Simulation summary

According to r2SCAN on HSE06 geometries, the Va_{N}–Li_{Al} center in 2H-aluminium nitride (charge +2, spin 1/2, about Cs symmetry, nucleus: Al with 4 N at 1.87 to 1.88 Å, 1.88 Å from the atom with the most spin) (remark: the isotropic part lacks core polarization) has a ²⁷Al Fermi contact coupling A_iso of -26.1 MHz and a ²⁷Al anisotropic hyperfine constant b (A∥ = a + 2b) of 1.04 MHz.